Q: What does harmonic transition-state theory on optB88-vdW//rev-vdW-DF2 give for the reaction RuO(chd)* → Ru(chd)* + O* on Ru(10-11) (chd: 1,3-cyclohexadiene) (remark: the same calculation in rev-vdW-DF2 missed its lab check on barriers)?
A: The log10 of the forward rate constant in s⁻¹ at 200 °C is 9.0, the log10 of the forward rate constant in s⁻¹ at 300 °C is 9.8, the log10 of the forward rate constant in s⁻¹ at 400 °C is 10.3 and the log10 of the reverse rate constant in s⁻¹ at 300 °C, per site at unit coverages is 7.4.

Task: estimate the harmonic transition-state theory on rev-vdW-DF2 result for the splitting of surface-bound Si<sub>2</sub>H<sub>6</sub> into 2 surface-bound SiH<sub>3</sub> fragments on molybdenum(110) with a pre-existing oxygen coverage of 8.0 atoms per nm² (lateral cell area: 1.12 nm²) (remark: this method missed its lab check on clean surfaces' barriers; the layer rearranges into a higher form than its reference, and a lower one may exist; an adsorbate has partly split; an adsorbed state may be short-lived; it may split as it lands).
Answer: log10 of the forward rate constant in s⁻¹ at 200 °C 7.0, log10 of the forward rate constant in s⁻¹ at 300 °C 8.1 and log10 of the forward rate constant in s⁻¹ at 400 °C 8.8

Task: estimate the harmonic transition-state theory on r2SCAN+rVV10//rev-vdW-DF2 result for the surface reaction CH<sub>3</sub>OH_ads → CH<sub>3</sub>O_ads + H_ads on Rh(111) with 3.0 × 10¹⁴ cm⁻² of preadsorbed CH<sub>2</sub>CHCH<sub>2</sub> (lateral cell area: 1.01 nm²) (remark: the same calculation in rev-vdW-DF2 missed its lab check on clean surfaces' barriers; the slab's lower magnetic state isn't used).
Answer: log10 of the forward rate constant in s⁻¹ at 200 °C 6.8, log10 of the forward rate constant in s⁻¹ at 300 °C 7.6, log10 of the forward rate constant in s⁻¹ at 400 °C 8.2 and log10 of the reverse rate constant in s⁻¹ at 300 °C, per site at unit coverages 5.5

Task: estimate the harmonic transition-state theory on rev-vdW-DF2 result for cyclo[C(CHCH<sub>2</sub>)CHCHCHCH](ads) + O(ads) → cyclo[C(CHCH)CHCHCHCH](ads) + OH(ads) on Ir(111) (remark: this method missed its lab check on barriers).
Answer: log10 of the forward rate constant in s⁻¹ at 200 °C, per site at unit coverages -1.6, log10 of the forward rate constant in s⁻¹ at 300 °C, per site at unit coverages 1.0, log10 of the forward rate constant in s⁻¹ at 400 °C, per site at unit coverages 2.9 and log10 of the reverse rate constant in s⁻¹ at 300 °C, per site at unit coverages 3.4